DFT results

Formula & Symmetry & Functional & Remark & Total magnetic moment per atom [μB per atom] \\
\hline
Be$_{4}$Au$_{3}$ & I4/mmm, #139 & r2SCAN & - & 0.0 \\
Al$_{6}$NiLa & P4/mmm, #123 & r2SCAN & - & 0.0 \\
NiVAs & Pnma, #62 & r2SCAN & - & 0.0 \\
2H delafossite CrCuO$_{2}$ & - & r2SCAN+U & - & 0.0 \\
SnLa$_{2}$As & Cmcm, #63 & r2SCAN+rVV10 & - & 0.0 \\
LuLiTeS & P3m1, #156 & r2SCAN & - & 0.0 \\
SrP8 & P-1 & r2SCAN & - & 0.0 \\
WRu3 & P-6m2 & r2SCAN & - & 0.0 \\
GaBe$_{2}$AgSe$_{4}$ & I$\bar{4}$2m, #121 & r2SCAN & - & 0.0 \\
InNaCl$_{3}$ & P$\bar{3}$1m, #162 & r2SCAN+rVV10 & - & 0.0 \\
CaHf(AsO4)2 & C2/m & r2SCAN+rVV10 & - & 0.0 \\
Rh$_{2}$YSi & Fm$\bar{3}$m, #225 & r2SCAN & - & 0.2 \\
FeBrCl & P63mc & r2SCAN+rVV10 & the magnetic order is undecided & 0.0 \\
CsCu3O2 & P-3m1 & r2SCAN & - & 0.0 \\
SnMgCu$_{2}$Te$_{4}$ & I$\bar{4}$, #82 & r2SCAN+rVV10 & - & 0.0 \\
SnRhLiO$_{4}$ & Imma, #74 & HSE06 & - & 0.0 \\